Calculated properties

[r²SCAN] KGeO6I in No. 149: mean atomic volume = 15 Å3/atom